DFT results

Q: What does rSCAN give for Ba2ZrTiO6 [Fm-3m] (remark: doubtful: it includes the strain energy of another functional's geometry)?
A: The energy of formation is -3.55 eV per atom.

Task: estimate the MACE-MPA-0 (machine-learned potential) result for tricobalt tetrasulfide [Fd-3m].
Answer: energy of formation -0.44 eV per atom
As measured, it has a formation enthalpy of -359 kJ/mol (cubic, 298 K).

Q: What does LDA give for L12 Fe3Au (remark: doubtful: it includes the strain energy of another functional's geometry)?
A: The energy of formation is 0.22 eV per atom.

Task: estimate the PBE result for Ta3PtSi4 [Pm] (remark: doubtful: it includes the strain energy of another functional's geometry).
Answer: energy of formation -0.30 eV per atom

Q: What does PBE give for CaSnTi2O6 [Pmm2]?
A: The energy of formation is -2.71 eV per atom.

Q: What does PBE give for Ba2SrSn3O9 [P4/mmm]?
A: The energy of formation is -2.16 eV per atom.

Task: estimate the PBE result for Mn2Mo [P6_3/mmc].
Answer: energy of formation -0.08 eV per atom

Q: What does PBEsol give for a 2D form of aluminum telluride?
A: The energy of formation is -0.33 eV per atom.

Q: What does LDA give for LiAuCu [Imma] (remark: doubtful: it includes the strain energy of another functional's geometry)?
A: The energy of formation is -0.23 eV per atom.

Q: What does SevenNet-l3i5 (machine-learned potential) give for AsTaO4 [Cmmm]?
A: The energy of formation is -1.93 eV per atom.

Q: What does r2SCAN give for YSiGeTaO8 [I-4m2]?
A: The energy of formation is -2.93 eV per atom.

Q: What does PBE give for ErMn10P2 [Immm]?
A: The energy of formation is -0.23 eV per atom.

Task: estimate the WC result for double perovskite Ba2ScTaO6 [Fm-3m] (remark: doubtful: it includes the strain energy of another functional's geometry).
Answer: energy of formation -3.28 eV per atom

Task: estimate the WC result for SiO2 [P6222] (remark: doubtful: it includes the strain energy of another functional's geometry).
Answer: energy of formation -2.76 eV per atom
In experiments on SiO2 (cristobalite), the formation enthalpy is -909.5 kJ/mol (298 K, marked uncertain).

Q: What does PBE give for LiFeNbO4 [Imma] (remark: doubtful: it includes the strain energy of another functional's geometry)?
A: The energy of formation is -2.14 eV per atom.

Q: What does PBE give for AuAgPdSn [P3m1] (remark: doubtful: it includes the strain energy of another functional's geometry)?
A: The energy of formation is 0.09 eV per atom.

Task: estimate the PBE result for GeHfCSn [P3m1].
Answer: energy of formation 0.43 eV per atom

Task: estimate the PBE result for lanthanum niobate [Cmmm].
Answer: energy of formation -2.94 eV per atom

Task: estimate the SevenNet-l3i5 (machine-learned potential) result for Ag2Nb8O21 [C2/m].
Answer: energy of formation -2.25 eV per atom

Q: What does PBE give for PbSn4 [I-4m2]?
A: The energy of formation is 0.06 eV per atom.

Task: estimate the PBEsol result for IrCu [Pm-3m].
Answer: energy of formation 0.32 eV per atom

Q: What does vdW-DF-cx give for Sb2S3 [R-3m]?
A: The energy of formation is -0.41 eV per atom.
In the lab, Sb2S3 (Pnma) shows a formation enthalpy of -141.8 kJ/mol (298 K).

Q: What does PBEsol give for NiHf2 [Fm-3m]?
A: The energy of formation is 0.00 eV per atom.

Q: What does SevenNet-l3i5+D3(BJ) (machine-learned potential) give for ScLuO3 [R-3c]?
A: The energy of formation is -3.47 eV per atom.

Task: estimate the vdW-DF-cx result for ordered Hf0.25Ti0.75Si [Pm].
Answer: energy of formation -0.82 eV per atom

Task: estimate the PET-OMat-S (machine-learned potential) result for ordered TiSe0.5Te1.5 [P3m1] (remark: doubtful: it includes the strain energy of another functional's geometry).
Answer: energy of formation -0.69 eV per atom

Task: estimate the SCAN result for InGaPSb [R3m] (remark: doubtful: it includes the strain energy of another functional's geometry).
Answer: energy of formation -0.12 eV per atom

Task: estimate the SevenNet-l3i5 (machine-learned potential) result for MgCuO2 [P4/nmm] (remark: doubtful: it includes the strain energy of another functional's geometry).
Answer: energy of formation -1.33 eV per atom

Q: What does r2SCAN give for Be3ZnS3Se [R3m]?
A: The energy of formation is -1.05 eV per atom.

Q: What does LDA give for Li4Fe3CoSe8 [R-3m] (remark: doubtful: it includes the strain energy of another functional's geometry)?
A: The energy of formation is -0.61 eV per atom.

Task: estimate the SevenNet-l3i5 (machine-learned potential) result for CrFeB2 [I4_1md].
Answer: energy of formation -0.48 eV per atom

Task: estimate the AM05 result for MgCdZnSe3 [P3m1] (remark: doubtful: it includes the strain energy of another functional's geometry).
Answer: energy of formation -0.78 eV per atom